Simulation summary

According to r²SCAN, nickel at the cobalt position (next to 6 Co, 1 Ga and 6 Ge) in Co4GaGe3 (space group R3) (1 of 16 replaced) has a density of states N(E) averaged over approximately EF ± 0.4 eV of 0.407 states/eV per atom, a spin polarization P close to the Fermi level of -17.76 %, a net spin magnetic moment per cell of 8.956 μ_B and a largest local magnetic moment (spin contribution) of 0.884 μ_B.
According to HSE03, a substitutional lanthanum dopant in bcc wolfram (dopant: La, 3.12%) has a density of states N(E) averaged over approximately EF ± 0.4 eV of 0.380 states/eV per atom.
According to r²SCAN, a neutral platinum vacancy (7-fold site) in Ba3Pt7Cu2 (space group R-3m) (supercell size: 36 atoms) has a density of states N(E) averaged over approximately EF ± 0.4 eV of 0.395 states/eV per atom.
According to GGA-PBEsol, hafnium at the titanium position in ZrTi2N (space group Cmmm) (1 of 18 replaced) has a density of states N(E) averaged over approximately EF ± 0.4 eV of 0.598 states/eV per atom.
At the HSE level, calcium at the magnesium position in ordered SrMg0.5Zn0.5 (space group R3m) (1 of 7 replaced) shows a density of states N(E) averaged over approximately EF ± 0.4 eV of 0.807 states/eV per atom.
According to MVS, MgTiFe4 (space group F-43m) (remark: doubtful) has a density of states N(E) averaged over approximately EF ± 0.4 eV of 0.803 states/eV per atom, a spin polarization P close to the Fermi level of -59.08 % and a largest local magnetic moment (spin contribution) of 2.552 μ_B.
According to optB86b-vdW, Ti2MoPd (space group P4/mmm) has a density of states N(E) averaged over approximately EF ± 0.4 eV of 0.769 states/eV per atom.
According to GGA-PBEsol, a neutral strontium vacancy in Sr2CaPt7Si2 (space group C2/m) (supercell size: 36 atoms) has a density of states N(E) averaged over approximately EF ± 0.4 eV of 0.345 states/eV per atom.